Q: What does r²SCAN give for AlGa5MgN2P5 (P1) (pair in the middle configuration) (remark: doubtful)?
A: The theoretical largest spacing between adjacent energy levels near the Fermi level is 0.953 eV.